Calculated properties

We ran hybrid DFT (HSE06) on the (10-10) surface of NaClF2 [R-3m] (7.5 Å film) and found that its valence band maximum below the vacuum level is 7.76 eV.

We ran SG4 on a freestanding sheet of AuTlBr4 [C2/m] (layer count 2) and found that its valence band maximum below the vacuum level is 6.45 eV.

When the (1 0 0) surface of BaGaAlTe4 [P4/nbm] (slab thickness = 4.2 Å) is calculated with HSE12, the valence band maximum below the vacuum level is 5.93 eV.

We ran MGGAC on a sheet of WSTe [R3m] (4 layers) (remark: doubtful) and found that its valence band maximum below the vacuum level is 3.90 eV.

When the (100) surface of In3PAs2 [I-4m2] (6.4 Å film) is calculated with DFT (PBEsol), the valence band maximum below the vacuum level is 4.98 eV.

We ran hybrid DFT (HSE06) on the (1 0 0) surface of TiMnO4 [I-4m2] (slab thickness = 3.7 Å) and found that its valence band maximum below the vacuum level is 7.99 eV.

We ran DFT (r2SCAN) on an I substitutional on Cl (I_Cl) in a sheet of SbSeCl (1 of 12 replaced) (remark: doubtful) and found that its valence band maximum below the vacuum level is 5.97 eV.

We ran HISS on the (1 0 0) surface of ScCuOS [P4/nmm] (slab thickness = 7.2 Å) (remark: doubtful: the cells may differ in a second way, such as a distortion that only some of them made, so their differences needn't come from the stated change) and found that its valence band maximum below the vacuum level is 4.92 eV.

We ran DFT (PBEsol) on the (0 1 0) surface of ordered Ga0.2Al0.8P0.8As0.2 [Cm] (slab thickness = 3.9 Å) and found that its valence band maximum below the vacuum level is 5.85 eV.

When the (0 1 0) surface of ordered Cd0.4Hg0.2Zn0.4S [Cm] (slab thickness = 4.0 Å) is calculated with DFT (PBEsol), the valence band maximum below the vacuum level is 5.88 eV.

We ran HSEsol on the (0 0 1) surface of pyrite-type SiN2 (slab thickness = 4.4 Å) and found that its valence band maximum below the vacuum level is 6.59 eV.

We ran HSE03 on the (1 0 0) surface of ordered Mg0.2Cd0.8O [I-4] (slab thickness = 3.9 Å) and found that its valence band maximum below the vacuum level is 6.38 eV.

We ran hybrid DFT (HSE06) on the (0 0 1) surface of KZrF5 [Immm] (slab thickness = 4.6 Å) and found that its valence band maximum below the vacuum level is 10.61 eV.

When the (010) surface of Y4CuIn [P21/m] (3.5 Å film) is calculated with DFT (r2SCAN), the valence band maximum below the vacuum level is 2.77 eV.

We ran DFT (PBEsol) on the (0 1 0) surface of Zn2HfO4 [Pbam] (slab thickness = 4.8 Å) and found that its valence band maximum below the vacuum level is 5.96 eV.

We ran HISS on a freestanding sheet of ordered MoS0.5SeTe0.5 (remark: doubtful) and found that its valence band maximum below the vacuum level is 5.48 eV.

We ran optB88-vdW on the (100) surface of Cs2CuAuCl6 [I4/mmm] (10.7 Å film) and found that its valence band maximum below the vacuum level is 5.96 eV.

We ran hybrid DFT (HSE06) on the (1 0 0) surface of BeHg3Te4 [I-42m] (slab thickness = 9.4 Å) and found that its valence band maximum below the vacuum level is 5.87 eV.

When the (11-20) surface of CuPbF6 [R-3] (slab thickness = 10.8 Å) is calculated with DFT (PBEsol), the valence band maximum below the vacuum level is 8.21 eV.

We ran hybrid DFT (HSE06) on the (1 0 0) surface of NaAg2Cl3 [I4/mmm] (slab thickness = 3.9 Å) and found that its valence band maximum below the vacuum level is 6.86 eV.

We ran DFT (r2SCAN) on the (1 0 0) surface of ordered Cd0.2Zn0.8S0.8Se0.2 [I-4m2] (slab thickness = 5.8 Å) and found that its valence band maximum below the vacuum level is 5.96 eV.

We ran HSE06+D3 on a sheet of In2TeSe [P63mc] (1 layer) (remark: doubtful) and found that its valence band maximum below the vacuum level is 6.17 eV.

We ran DFT (r2SCAN) on the (1 1 0) surface of ordered Cd0.5Zn0.5S [Pna21] (slab thickness = 10.3 Å) and found that its valence band maximum below the vacuum level is 6.08 eV.

We ran HSE12 on the (1 0 0) surface of CrAsTe [Pca21] (slab thickness = 12.6 Å) and found that its valence band maximum below the vacuum level is 5.42 eV.